Calculated properties

Crystal  Space group  Case  Method  Result  expt.
Fe2KO4Sc  P4/mmm  -  r2SCAN  net moment 0.89 μB per atom  -
SSeZn2  P-4m2  -  HSE06@PBE  calculated band gap 2.75 eV  -
Ba7FeO12Pt2  R32  -  r2SCAN  largest spin moment on one atom 3.620 μB  -
In3La  Pm-3m  -  r2SCAN  elastic constant C33 92.82 GPa; elastic constant C44 32.88 GPa; Poisson's ratio (Hill average) 0.262; longitudinal speed of sound in a polycrystal 3.605 km/s; transverse speed of sound in a polycrystal 2.049 km/s; elastic Debye temperature 225.8 K  Debye temperature 170 K (AuCu3 type, calorimetric, specific heat)
O4TaTi  I41md  -  SevenNet-l3i5 (machine-learned potential)  energy relative to the Cmc21 structure -137.8 meV/atom  -
HfGeO4 (hafnium germanate)  Cmmm  -1.5% biaxial strain in the (001) plane  HSE06@PBE  calculated band gap 3.62 eV  -
Y2SSe2  P-6m2  +2% biaxial strain in the (0001) plane  PBEsol  volume 30.0 Å³ per atom  -
EuGaGeZn2  P4/nmm  -  PBE+U  largest spin moment on one atom 6.720 μB  -
CdIn2Se4 (cadmium indium selenide)  I-42m  -  MACE-MPA-0 (machine-learned potential)  volume 30.6 Å³ per atom  -
Ga2InN3  Cm  -  PBE  lattice constant a 5.776 Å; lattice constant b 10.02 Å; lattice constant c 5.782 Å; density 6.237 g/cm³; mean distance to the nearest neighbour 1.997 Å; β of the conventional cell 109.4 °  -
Sr2AlTaO6  P4/mmm  +1% biaxial strain in the (001) plane  PBEsol  strain normal to the (001) plane -0.647 %  -
Ge4SSe3  Pm  -1% biaxial strain in the (001) plane  LDA  mean electron mass 0.19 electron masses  -